Calculated properties

At the RPBE on rescaled rev-vdW-DF2 geometries level, Zr substituting for one Si atom at a depth of 2.1 Å in Sc-terminated ScSi(010) (axes c < a < b, Zr relaxes off the site) (remark: the same calculation in rev-vdW-DF2 missed its lab check on pure metals; a host atom moved far off its site; reference state: run without spin, though it may be magnetic) shows a segregation energy (from the like site 5.4 Å deep, negative if this site is favored) of -0.75 eV.
At the harmonic transition-state theory on RPBE//rev-vdW-DF2 level, the reaction Si3H8* → SiH3SiHSiH3* + H* on Ni/Si-terminated NiSi(111) precovered with 1.3 iPr-amd per nm² (1.54 nm² cell, iPr-amd: N,N'-diisopropylacetamidinate) (remark: an adsorbed state may be short-lived; a lower path, on which other bonds change too, may exist) shows a log10 of the backward rate constant in s⁻¹ (300 °C, per site at unit coverages) of 2.5.
At the LAK on r2SCAN geometries level, InGaZnO4 (R3m) with Lu on 11.1% of the Zn sites (1.4×10²¹ cm⁻³) (crystal with Ga and Zn in separate layers, periodic array of neutral dopants, at the undoped r2SCAN lattice, no spin-orbit coupling) (remark: not checked against measurements) shows a dopant scattering potential for electrons (rms matrix element times cell volume, between states 0.73 Å⁻¹ apart and 1.51 eV from the band edge) of 3 eV Å³.
At the r2SCAN-D4/SMD//B3LYP-D4 with no outer waters level, the aqueous conversion of [Fe(CH2N5)(OH)(H2O)4] (octahedral, quintet, ligand bound by 1 ring N) to [Fe(CH2N5)(OH)(H2O)2] (tetrahedral, quintet, ligand bound by 1 ring N) (balanced by liquid water; ligand, in any protonation state: 5-aminotetrazolate) (remark: not checked against measurements) shows a standard Gibbs energy change at 25 °C of 1.4 kJ/mol.